Computed values

Crystal & System & Theory & Remark & Result \\
\hline
bare (0001)-oriented cobalt surface & surface Co atom (bonded to 9 Co, and to Si of the adsorbate; 0.1 Å below the adsorbate-free surface's top heavy atom) beside reacted Si2Cl6 (split into Cl3Si2 (on Co) and 3 × Cl (on Co)), adsorbed at an areal density of 1.19/nm² & PBEsol ΔSCF on r2SCAN+rVV10 geometries & its lab check passed, but had no case like this; other products may be lower; about the mean of a spin-split line & core-level Co 2p3/2 binding-energy shift (relative to the substrate's own line) -0.08 eV \\
Si-terminated bare CoSi2(111) surface (outermost trilayer Si-Co-Si) & surface Co atom (bonded to 7 Si, and to Si of the adsorbate; 0.5 Å below the adsorbate-free surface's top heavy atom; one of 2 alike) beside reacted Si2H6 (split into SiH3 (on Co) and SiH3 (on Co and Si)), adsorbed at an areal density of 0.91/nm² & r2SCAN ΔSCF on r2SCAN+rVV10 geometries & its lab check passed, but had no case like this; other products may be lower & core-level Co 2p3/2 binding-energy shift (relative to the substrate's own line) 0.01 eV; initial-state part of the Co 2p3/2 shift (relative to the substrate's own line) 0.11 eV; final-state (screening) part of the Co 2p3/2 shift (relative to the substrate's own line) -0.10 eV \\